According to r2SCANh, Zn2STe (P3m1, #156) has a calculated energy gap of 1.25 eV. When ZnS0.5Te0.5 (alloy) is measured, the band gap is 2.36 eV. At the PBE0@PBE level, the (100) surface of InGa2As3 (Imm2) (6.1 Å film) shows a calculated min. direct gap of 2.037 eV. According to DFT (PBE), the α-tungsten carbide(11-20) surface (8.8 Å thick film) has a mean density of states in a window of roughly ±0.2 eV centred on EF of 0.392 states/eV per atom. According to r2SCAN meta-GGA, the point defect Hg_Al (site 2 of 3) in Al3InO6 (R3, #146) (substitution level 1/12) has a total spin magnetic moment of the cell of 1 μ_B and a largest atomic spin magnetic moment of 0.167 μ_B. According to DFT (PBEsol), a sheet of BiSb3Se2Te2S2 has an average nearest-neighbor distance ⟨dNN⟩ of 2.743 angstrom, a thickness between the outermost atoms of 7.335 angstrom, an a-axis lattice constant of 4.070 angstrom, a unit-cell edge length b of 7.041 angstrom, an avg. distance from Te to its 3 NNs of 2.984 angstrom and an avg. distance from S to its 3 NNs of 2.683 angstrom. According to rev-vdW-DF2, a sheet of rhombohedral boron nitride (thickness of 2 layers) has a cleavage energy of 0.38 J/m2. According to DFT (PBEsol), the Zr2N(100) surface (P42/mnm, #136) (10.7 Å thick film) has a surface energy of 2.61 J/m2. According to MACE-MPA-0 (machine-learned potential), B substituting for C in Ta4CN (P-3m1) (1 in 4) has an energy of substitution of 0.92 eV.